Calculated properties

We ran r²SCAN on the (201) facet of B20 AuBe and found that its work function φ is 5.05 eV. We ran the RPA on formation and cohesion (on r²SCAN's orbitals) on Zr$_2$N (P4$_2$/mnm) (remark: from hcp Zr) and found that its random-phase-approximation (RPA) formation energy is -1.30 eV/atom.